We ran HSE on Ge vacancy in zinc-blende SiGe (space group F-43m) (an ordered alloy) (remark: v_Ge(+1) can rearrange into a lower defect; v_Ge(0) can rearrange into a lower defect; at or just beyond a band edge in HSE06) and found that its transition level above valence band (+1/0) is -0.07 eV and its transition level below conduction band (+1/0) is 1.17 eV.
When the Sn_{Sb} defect in CaCuSb (space group P63/mmc) is calculated with HSE, the transition level above valence band (0/-1) is 0.00 eV and the transition level below conduction band (0/-1) is 0.29 eV.